Calculated properties

At the r2SCAN meta-GGA level, Ga-site Co (Co$_{Ga}$) in zinc-blende gallium monophosphide (spin magnetic moments of 2 and 3 μB in charge states 0 and -1, respectively) (remark: depends on the cell's size; such values missed their lab check) shows a Franck–Condon shift d$_{FC}$ in charge state 0, from the geometry of charge state -1 of 0.06 eV, a dimensionless Huang–Rhys coupling constant S for the defect relaxing in charge state 0 from its charge -1 geometry of 2.7, an effective phonon energy ħΩ in charge state 0, along the 0/-1 configuration coordinate of 18 meV, a Franck–Condon shift d$_{FC}$ in charge state -1, from the geometry of charge state 0 of 0.08 eV, a dimensionless Huang–Rhys coupling constant S for the defect relaxing in charge state -1 from its charge 0 geometry of 3.1 and an effective phonon energy ħΩ in charge state -1, along the 0/-1 configuration coordinate of 21 meV. At the DD-r2SCAN level, a Bi–P defect pair (Bi$_{Ge}$–P$_{Ge}$) in diamond-cubic germanium (spin magnetic moments of 1 and 0 μB in charge states +1 and 0, respectively) (remark: one charge is never the lowest (negative U); it has rearranged away from the named sites; from an extrapolated curve; such values missed their lab check) shows a Franck–Condon shift d$_{FC}$ in charge state +1, from the geometry of charge state 0 of 0.61 eV and a Franck–Condon shift d$_{FC}$ in charge state 0, from the geometry of charge state +1 of 0.39 eV. At the DD-r2SCAN level, a Si interstitial (Si$_{i}$) in elemental silicon-I (spin magnetic moments of 0 and 1 μB in charge states 0 and -1, respectively) (remark: such values missed their lab check) shows a Franck–Condon shift d$_{FC}$ in charge state 0, from the geometry of charge state -1 of 0.06 eV, a dimensionless Huang–Rhys coupling constant S for the defect relaxing in charge state 0 from its charge -1 geometry of 3.0, an effective phonon energy ħΩ in charge state 0, along the 0/-1 configuration coordinate of 21 meV, a Franck–Condon shift d$_{FC}$ in charge state -1, from the geometry of charge state 0 of 0.06 eV, a dimensionless Huang–Rhys coupling constant S for the defect relaxing in charge state -1 from its charge 0 geometry of 2.9 and an effective phonon energy ħΩ in charge state -1, along the 0/-1 configuration coordinate of 21 meV. At the DD-r2SCAN level, O-site F (F$_{O}$) in rutile (titanium(IV) oxide) (spin magnetic moments of 0 and 1 μB in charge states +1 and 0, respectively) (remark: depends on the cell's size; such values missed their lab check) shows a Franck–Condon shift d$_{FC}$ in charge state +1, from the geometry of charge state 0 of 0.97 eV, a dimensionless Huang–Rhys coupling constant S for the defect relaxing in charge state +1 from its charge 0 geometry of 23, an effective phonon energy ħΩ in charge state +1, along the +1/0 configuration coordinate of 36 meV and an effective phonon energy ħΩ in charge state 0, along the +1/0 configuration coordinate of 32 meV. According to HISS, Sn on In's site next to a vacancy of O in bixbyite In2O3 (Ia-3) (on the In site with 6 O neighbours at a mean 2.19 Å, net spin 0 μB at charge +3 and 1 μB at charge +2) (remark: one charge is never the lowest (negative U); the pair isn't bound at some charges; from an extrapolated curve; such values missed their lab check) has a Franck–Condon shift d$_{FC}$ in charge state +2, from the geometry of charge state +3 of 0.58 eV and a dimensionless Huang–Rhys coupling constant S for the defect relaxing in charge state +2 from its charge +3 geometry of 19. According to HISS, an Al–vacancy defect pair (Al$_{Zn}$–V$_{Ga}$) in monoclinic indium gallium zinc oxide (P2/m) (ordered cation arrangement, net magnetization 1 μB (q = -1), 0 μB (q = -2)) (remark: one charge is never the lowest (negative U); the same atoms are lower as another defect; such values missed their lab check) has a Franck–Condon shift d$_{FC}$ in charge state -1, from the geometry of charge state -2 of 1.28 eV, a dimensionless Huang–Rhys coupling constant S for the defect relaxing in charge state -1 from its charge -2 geometry of 44, an effective phonon energy ħΩ in charge state -1, along the -1/-2 configuration coordinate of 25 meV, a Franck–Condon shift d$_{FC}$ in charge state -2, from the geometry of charge state -1 of 1.48 eV, a dimensionless Huang–Rhys coupling constant S for the defect relaxing in charge state -2 from its charge -1 geometry of 40 and an effective phonon energy ħΩ in charge state -2, along the -1/-2 configuration coordinate of 34 meV. At the DD-RSH-CAM level, Pd on Cd's site in wurtzite CdSe (P63mc) (remark: unreliable, as a larger cell changes the relaxation energy greatly) shows a d$_{FC}$ (hole capture, initial charge state -1) of 0.25 eV and a mean phonon energy of the q → q + 1 hole-capture transition with q = -1 of 20 meV. According to r2SCAN with HSE06 band edges, Pt on Al's site in luzonite Ga3AlAs4 (P-43m) (an ordered alloy) (remark: a lower state may be missing; unreliable, as a larger cell changes the relaxation energy greatly) has a d$_{FC}$ (hole capture, initial charge state -1) of 0.19 eV and a mean phonon energy of the q → q + 1 hole-capture transition with q = -1 of 19 meV. At the HSE06 hybrid DFT level, Ti-site Pd (Pd$_{Ti}$) in antiferrodistortive strontium titanium trioxide (spin magnetic moments of 0 and 1 μB in charge states 0 and -1, respectively) (remark: depends on the cell's size; may include a distortion of the host itself; such values missed their lab check) shows a Franck–Condon shift d$_{FC}$ in charge state 0, from the geometry of charge state -1 of 1.20 eV, a dimensionless Huang–Rhys coupling constant S for the defect relaxing in charge state 0 from its charge -1 geometry of 25, an effective phonon energy ħΩ in charge state 0, along the 0/-1 configuration coordinate of 42 meV, a Franck–Condon shift d$_{FC}$ in charge state -1, from the geometry of charge state 0 of 1.24 eV, a dimensionless Huang–Rhys coupling constant S for the defect relaxing in charge state -1 from its charge 0 geometry of 25 and an effective phonon energy ħΩ in charge state -1, along the 0/-1 configuration coordinate of 43 meV. At the DD-r2SCAN level, Zr-site Fe (Fe$_{Zr}$) in monoclinic zirconium(IV) oxide (spin magnetic moments of 5 and 4 μB in charge states +1 and 0, respectively) (remark: the spin is unsure; a lower electronic state was found; from an extrapolated curve; such values missed their lab check) shows a Franck–Condon shift d$_{FC}$ in charge state +1, from the geometry of charge state 0 of 1.26 eV and a dimensionless Huang–Rhys coupling constant S for the defect relaxing in charge state +1 from its charge 0 geometry of 33. At the r2SCAN meta-GGA level, Ag on Ga's site in zinc-blende GaAs (F-43m) (net spin 1 μB at charge -1 and 0 μB at charge -2) (remark: such values missed their lab check) shows a Franck–Condon shift d$_{FC}$ in charge state -1, from the geometry of charge state -2 of 0.08 eV, a dimensionless Huang–Rhys coupling constant S for the defect relaxing in charge state -1 from its charge -2 geometry of 5.2, an effective phonon energy ħΩ in charge state -1, along the -1/-2 configuration coordinate of 13 meV, a Franck–Condon shift d$_{FC}$ in charge state -2, from the geometry of charge state -1 of 0.09 eV, a dimensionless Huang–Rhys coupling constant S for the defect relaxing in charge state -2 from its charge -1 geometry of 5.7 and an effective phonon energy ħΩ in charge state -2, along the -1/-2 configuration coordinate of 13 meV. According to HSE06 hybrid DFT, Ga-site Ir (Ir$_{Ga}$) in monoclinic gallium sesquioxide (Ga site type: 6 × O at mean 2.00 Å, spin polarization 2 μB at q = +2 and 1 μB at q = +1) (remark: such values missed their lab check) has a Franck–Condon shift d$_{FC}$ in charge state +2, from the geometry of charge state +1 of 0.75 eV, a dimensionless Huang–Rhys coupling constant S for the defect relaxing in charge state +2 from its charge +1 geometry of 14, an effective phonon energy ħΩ in charge state +2, along the +2/+1 configuration coordinate of 45 meV, a Franck–Condon shift d$_{FC}$ in charge state +1, from the geometry of charge state +2 of 0.78 eV, a dimensionless Huang–Rhys coupling constant S for the defect relaxing in charge state +1 from its charge +2 geometry of 14 and an effective phonon energy ħΩ in charge state +1, along the +2/+1 configuration coordinate of 46 meV.